cubic CdF₂ (110) on a tetragonal BaMoO₄ (001) substrate by r2SCAN+rVV10 → work of separation 0.71 J/m2, closest atomic contact across the interface 2.21 Å, interface dipole (ID) -0.67 eV
I4/mmm TiAl3(101) on P-4m2 HgCdTe2(001) [zincblende (100)] by r2SCAN+rVV10 → closest atomic contact across the interface 2.60 Å, interface dipole (ID) 0.10 eV
Ti3AlC2 on AlN(000-1) by r2SCAN with HSE06 band edges (remark: this method failed its lab check) → Schottky barrier Φ_n 0.30 eV, Schottky barrier Φ_p 5.31 eV
TaN (101̄0) [P6̄m2] on a hexagonal C (0001) substrate by r2SCAN+rVV10 → work of separation 0.45 J/m2, closest atomic contact across the interface 3.39 Å, Φ(TaN) − Φ(C) 1.13 eV
corundum-type Cr₂O₃ (011̄2) on top of cubic MnS (100) by r2SCAN+rVV10 with HSE06 band edges → valence-band offset (Cr₂O₃ minus MnS) -1.36 eV, conduction-band offset (Cr₂O₃ minus MnS) 0.37 eV
rhombohedral YOF (0001) on a fcc Ni (111) substrate by r2SCAN+rVV10 (remark: an idealized interface; this method failed its lab check) → relaxed-ion inverse interface capacitance -0.2 m²/F, interface contribution to EOT (relaxed ions) -0.1 Å
Al₂O₃ (011̄2) (corundum structure) covered by CoAl (110) by r2SCAN+rVV10 with HSE06 band edges → Schottky barrier Φ_n 3.92 eV
B1 MgO (100) on an orthorhombic Ba₂ZnAs₂ (010) substrate by r2SCAN+rVV10 → work of separation 0.50 J/m2, closest atomic contact across the interface 2.98 Å, interface dipole (ID) 0.09 eV
β-Ga₂O₃ (2̄01)/Sm interface by r²SCAN → interfacial energy -5.99 J/m2
cubic YH₂ (111) on an orthorhombic Cd₂GeAs₄ (100) substrate by r2SCAN+rVV10 → closest atomic contact across the interface 2.81 Å, interface dipole (ID) -1.63 eV
cubic Bi₄Si₃O₁₂ (110) on a cubic PbSe (110) substrate by r2SCAN+rVV10 → work of separation 0.51 J/m2, closest atomic contact across the interface 2.34 Å, interface dipole (ID) -0.01 eV
tetragonal CuInS₂ (110) on top of tetragonal Ga₂AsP (112) [zincblende (110)], coincidence cell 2 by r2SCAN+rVV10 with HSE06 band edges (remark: not checked against measurements) → valence-band offset (CuInS₂ minus Ga₂AsP) -0.38 eV, conduction-band offset (CuInS₂ minus Ga₂AsP) -0.95 eV
anti-ThCr2Si2-type Gd₂BiO₂ (001) on a rhombohedral CuGaO₂ (011̄2) substrate by r2SCAN+rVV10 (remark: this method failed a lab check: work of separation) → work of separation 1.88 J/m2
hexagonal V₂AlC (0001) on a tetragonal XeIF₇ (112) substrate by r2SCAN+rVV10 (remark: this method failed a lab check: work of separation) → work of separation 5.30 J/m2
NaCl (110) (rock salt type) covered by Al (111) by r2SCAN+rVV10 (remark: this method failed a lab check: a work of adhesion's change between two substrates) → work of separation 0.32 J/m2, work of adhesion (capped at twice the metal surface energy) 0.32 J/m2, contact angle 133 °; vs expt.: Al on NaCl: work of adhesion = 0.334 J/m²
cubic MgS (100) on top of orthorhombic SrBi₂Ta₂O₉ (100) by r2SCAN+rVV10 with HSE06 band edges → valence-band offset (MgS minus SrBi₂Ta₂O₉) 1.35 eV, conduction-band offset (MgS minus SrBi₂Ta₂O₉) 1.45 eV
MoSi2N4 on MoSSe by r2SCAN+rVV10 with HSE06 band edges → conduction-band offset (MoSi₂N₄ minus MoSSe) 0.019 eV
P42/ncm AuI(001) on P212121 Rb2S5(001) by r2SCAN+rVV10 → work of separation 0.21 J/m2, closest atomic contact across the interface 3.56 Å, interface dipole (ID) 0.05 eV
CrB-type NiB (010) on a rhombohedral LaAlO₃ (112̄0) substrate by r2SCAN+rVV10 → closest atomic contact across the interface 1.97 Å, interface dipole (ID) 1.03 eV
amorphous Ti0.8Y0.2O1.63N0.18 on 4H-SiC by dielectric-dependent PBE0 (remark: a learned potential made the glass) → computed dielectric film band gap (E_g) 3.944 eV
ScB12 on InP(110) by r2SCAN with HSE06 band edges (remark: this method failed its lab check) → Schottky barrier Φ_n -0.21 eV, Schottky barrier Φ_p 1.54 eV
orthorhombic Si₂CN₄ (100) on a face-centered cubic Al (111) substrate by r2SCAN+rVV10 (remark: an idealized interface; this method failed its lab check) → relaxed-ion inverse interface capacitance -1.4 m²/F, interface contribution to EOT (relaxed ions) -0.5 Å
α-Ga₂O₃ (112̄0)/VB interface by r2SCAN with HSE06 band edges (remark: this method failed its lab check) → Schottky barrier Φ_n 1.19 eV, Schottky barrier Φ_p 3.43 eV
MoN (101̄0) (δ-MoN type) covered by K (110) by r2SCAN+rVV10 → separation between the metal and substrate slabs 2.27 Å
β-Ga₂O₃ (2̄01)/TiN interface by r²SCAN → interfacial energy -1.39 J/m2
MoSeS on MoTe2 by r2SCAN+rVV10 → areal binding energy 17.44 meV/Å², separation between the two sheets 3.619 Å, interfacial dipole shift 0.128 eV
hexagonal ZnS (101̄0) [4H polytype] on top of tetragonal BaSrTi₂O₆ (110) [perovskite (100)] by r2SCAN+rVV10 with HSE06 band edges → valence-band offset (ZnS minus BaSrTi₂O₆) -0.43 eV, conduction-band offset (ZnS minus BaSrTi₂O₆) -0.29 eV
Mg(0001) on W2C(111) (ζ-Fe2N structure) by r2SCAN+rVV10 → work of separation 2.38 J/m2, work of adhesion (capped at twice the metal surface energy) 1.33 J/m2, contact angle 0 °, separation between the metal and substrate slabs 1.75 Å
substitutional In at the SiO₂/Si(001) interface, Si site, dimer model, 0.42×10¹⁴/cm² by r²SCAN (remark: a nearly equal site gives another shift; an idealized interface; this method failed its lab check) → segregation energy from bulk Si -0.21 eV
ZnO (0001)/IrSn interface by r2SCAN with HSE06 band edges (remark: this method failed its lab check) → Schottky barrier Φ_n 0.17 eV, Schottky barrier Φ_p 2.32 eV
P-3m1 La2O3(0001) on Fm-3m Pt(100) by r2SCAN+rVV10 (remark: an idealized interface; this method failed its lab check) → relaxed-ion inverse interface capacitance 0.5 m²/F, interface contribution to EOT (relaxed ions) 0.2 Å
Au(001)/β-Ga₂O₃(100) interface with Sn on the Ga site, 2.83×10¹⁴/cm² by HSE06 (remark: a lone dopant may differ; an idealized interface; the same calculation in r2SCAN failed its lab check on Si and Ge) → energy cost of moving the impurity from the main interface site to a substitutional Ga site in the bulk of β-Ga₂O₃ 1.64 eV, relative energy of the impurity on the Ga site in the fourth β-Ga₂O₃ atomic layer, referenced to the main interface site 2.43 eV, E(X_Ga, first atomic layer of β-Ga₂O₃) − E(X, main interface site) 0.00 eV